Ta adatom on Cu(100) / transition-state theory on RPBE with r2SCAN+rVV10's prefactor (remark: the same calculation in r2SCAN+rVV10 missed its lab check on barriers; functionals disagree on its spin) / per-path rate constant for hopping in the lowest-barrier direction at 25 °C 1.7 s⁻¹ / per-path rate constant for hopping in the lowest-barrier direction at 100 °C 470 s⁻¹ / per-path rate constant for hopping in the lowest-barrier direction at 250 °C 280000 s⁻¹ / per-path rate constant for hopping in the lowest-barrier direction at 400 °C 9.9e+06 s⁻¹
a single Mo adatom on W(110) with Pb in a quarter of its top layer / transition-state theory on PBEsol with r2SCAN+rVV10's prefactor (remark: not checked against measurements; the adatom is metastable, as it's lower once it enters or rearranges the surface; the added element's arrangement is assumed) / per-path rate constant for hopping in the lowest-barrier direction at 25 °C 1.4e-18 s⁻¹ / per-path rate constant for hopping in the lowest-barrier direction at 100 °C 2.1e-12 s⁻¹ / per-path rate constant for hopping in the lowest-barrier direction at 250 °C 2.3e-05 s⁻¹ / per-path rate constant for hopping in the lowest-barrier direction at 400 °C 0.19 s⁻¹
a single Ru adatom on Rh(111) under 1.5% of biaxial compression / transition-state theory on r2SCAN+rVV10 with PBEsol's prefactor (remark: not checked against measurements; the slab's magnetism may be an artefact; only a scale, as the barrier is under 3 kT) / per-path rate constant for hopping in the lowest-barrier direction at 400 °C 2.2e+11 s⁻¹
isolated Mo adatom on Ru(0001) under 1.5% biaxial tensile strain / transition-state theory on PBEsol with r2SCAN+rVV10's prefactor (remark: not checked against measurements) / per-path rate constant for hopping in the lowest-barrier direction at 25 °C 460 s⁻¹ / per-path rate constant for hopping in the lowest-barrier direction at 100 °C 42000 s⁻¹ / per-path rate constant for hopping in the lowest-barrier direction at 250 °C 7.4e+06 s⁻¹ / per-path rate constant for hopping in the lowest-barrier direction at 400 °C 1.3e+08 s⁻¹
single Cu adatom on the Mo(110) surface alloy with 25 at.% Ti in the outermost layer / transition-state theory on PBEsol with r2SCAN+rVV10's prefactor (remark: not checked against measurements; the added element's arrangement is assumed) / per-path rate constant for hopping in the lowest-barrier direction at 25 °C 110000 s⁻¹ / per-path rate constant for hopping in the lowest-barrier direction at 100 °C 3.1e+06 s⁻¹ / per-path rate constant for hopping in the lowest-barrier direction at 250 °C 1.4e+08 s⁻¹ / per-path rate constant for hopping in the lowest-barrier direction at 400 °C 1.2e+09 s⁻¹
single Mo adatom on one pseudomorphic layer of Cu grown on Co(0001) / transition-state theory on r2SCAN+rVV10 with RPBE's prefactor (remark: not checked against measurements; the added element's arrangement is assumed; only a scale, as the barrier is under 3 kT) / per-path rate constant for hopping in the lowest-barrier direction at 25 °C 5.2e+11 s⁻¹ / per-path rate constant for hopping in the lowest-barrier direction at 100 °C 6.2e+11 s⁻¹ / per-path rate constant for hopping in the lowest-barrier direction at 250 °C 7.6e+11 s⁻¹ / per-path rate constant for hopping in the lowest-barrier direction at 400 °C 8.4e+11 s⁻¹
isolated Ru adatom on Ir(111) under 1.5% biaxial tensile strain / transition-state theory on r2SCAN+rVV10 (remark: not checked against measurements; functionals disagree on its spin) / per-path rate constant for hopping in the lowest-barrier direction at 25 °C 2.6e+07 s⁻¹ / per-path rate constant for hopping in the lowest-barrier direction at 100 °C 2.6e+08 s⁻¹ / per-path rate constant for hopping in the lowest-barrier direction at 250 °C 3.6e+09 s⁻¹ / per-path rate constant for hopping in the lowest-barrier direction at 400 °C 1.5e+10 s⁻¹
Rh adatom on Ta(110) / transition-state theory on r2SCAN+rVV10 (remark: this method missed its lab check on barriers) / per-path rate constant for hopping in the lowest-barrier direction at 25 °C 40 s⁻¹ / per-path rate constant for hopping in the lowest-barrier direction at 100 °C 5400 s⁻¹ / per-path rate constant for hopping in the lowest-barrier direction at 250 °C 1.4e+06 s⁻¹ / per-path rate constant for hopping in the lowest-barrier direction at 400 °C 3.1e+07 s⁻¹